Calculated properties

La5Cu [C2/m] / r²SCAN / copper electric field gradient (Vzz): -2.63 ×10²¹ V/m² / Cu-site field-gradient asymmetry parameter: 0.10 / absolute value of the nuclear quadrupole coupling constant of copper: 14.0 MHz / Cu NQR frequency ν_NQR (highest line): 7.00 MHz